Computed values

Q: What does r2SCAN give for Zr2IrGa2 in P4/mnc, tetragonal?
A: The magnitude of the Ga quadrupole coupling constant is 8.11 MHz and the highest Ga NQR frequency is 4.16 MHz.

Task: estimate the r2SCAN result for Mg2Ag9Zn in P4/mmm, tetragonal.
Answer: magnitude of the Zn quadrupole coupling constant 0.999 MHz and highest Zn NQR frequency 0.300 MHz

Task: estimate the r2SCAN+U result for CaV2O4 in Fddd, orthorhombic.
Answer: magnitude of the V quadrupole coupling constant 9.14 MHz, highest V NQR frequency 1.93 MHz, electric field gradient Vzz at O -3.47 ×10²¹ V/m², ηQ(O) 0.14, magnitude of the O quadrupole coupling constant 2.15 MHz and highest O NQR frequency 0.642 MHz

Task: estimate the r2SCAN+rVV10 result for CsNaCuAs in P21/m, monoclinic.
Answer: magnitude of the Na quadrupole coupling constant 5.41 MHz, highest Na NQR frequency 2.71 MHz, electric field gradient Vzz at Cu -8.25 ×10²¹ V/m², ηQ(Cu) 0.09, magnitude of the Cu quadrupole coupling constant 43.9 MHz and highest Cu NQR frequency 22.0 MHz

Task: estimate the r2SCAN result for AgAu7In2Bi2 in C2/m, monoclinic.
Answer: magnitude of the Bi quadrupole coupling constant 203 MHz and highest Bi NQR frequency 33.5 MHz

Task: estimate the r2SCAN+rVV10 result for La2CuInSe4 in Cmcm.
Answer: magnitude of the Cu quadrupole coupling constant 7.99 MHz, highest Cu NQR frequency 4.51 MHz, electric field gradient Vzz at In 2.81 ×10²¹ V/m², ηQ(In) 0.31, magnitude of the In quadrupole coupling constant 52.4 MHz and highest In NQR frequency 8.67 MHz

Q: What does r2SCAN give for Pd3CuGa in Cmcm?
A: The magnitude of the Ga quadrupole coupling constant is 2.77 MHz and the highest Ga NQR frequency is 1.39 MHz.

Q: What does r2SCAN give for ordered Rb0.5Na0.5BF4 in R-3m, rhombohedral?
A: The magnitude of the Na quadrupole coupling constant is 1.76 MHz, the highest Na NQR frequency is 0.879 MHz, the electric field gradient Vzz at B is -0.084 ×10²¹ V/m², the ηQ(B) is 0.00, the magnitude of the B quadrupole coupling constant is 0.082 MHz and the highest B NQR frequency is 0.041 MHz.

Q: What does r2SCAN+rVV10 give for NaBaYCl6 in P-31c, trigonal?
A: The magnitude of the Ba quadrupole coupling constant is 2.15 MHz, the highest Ba NQR frequency is 1.08 MHz, the electric field gradient Vzz at Y is 0.009 ×10²¹ V/m², the ηQ(Y) is 0.00, the electric field gradient Vzz at Cl is 3.78 ×10²¹ V/m² and the ηQ(Cl) is 0.64.

Q: What does r2SCAN+rVV10 give for KNaPbCl6 in P-31c, trigonal?
A: The magnitude of the Cl quadrupole coupling constant is 37.3 MHz and the highest Cl NQR frequency is 18.7 MHz.

Q: What does r2SCAN give for LaRhCuGaSn in P4/nmm, tetragonal?
A: The magnitude of the Cu quadrupole coupling constant is 22.2 MHz, the highest Cu NQR frequency is 11.1 MHz, the electric field gradient Vzz at Ga is -3.72 ×10²¹ V/m², the ηQ(Ga) is 0.00, the magnitude of the Ga quadrupole coupling constant is 15.4 MHz and the highest Ga NQR frequency is 7.68 MHz.

Task: estimate the r2SCAN result for FeRhAl2 in I4/mmm, tetragonal.
Answer: magnitude of the Al quadrupole coupling constant 1.65 MHz and highest Al NQR frequency 0.495 MHz